Calculated properties

The recoil ejection of O from the surface of fluorinated monoclinic ZrO2(001), with 7.5 bridging F per nm² (PKA: O with 2 O–Zr bonds to the surface, depth from topmost atom: 0.22 Å, direction: outward normal, cell: 1.07 nm², temperature: 0 K) was studied in r2SCAN molecular dynamics (remark: not checked against measurements), where its outward E_kin of O after escape (estimate for 10.43 eV recoil) equals 0.40 eV and its outward E_kin of O after escape (estimate for 13.39 eV recoil) equals 3.53 eV. Within r2SCAN molecular dynamics, the recoil ejection of O from the surface of rearranged form of bare monoclinic HfO2(001) (kick 25° from the outward normal at a random open azimuth to the O atom, which has 2 O-Hf bonds to the surface and is outermost, 1.06 nm² cell at 0 K) (remark: not checked against measurements) is found to have an outward E_kin of O after escape (estimate for 10.83 eV recoil) of 0.22 eV, an outward E_kin of O after escape (estimate for 11.58 eV recoil) of 0.82 eV and an outward E_kin of O after escape (estimate for 15.33 eV recoil) of 3.85 eV.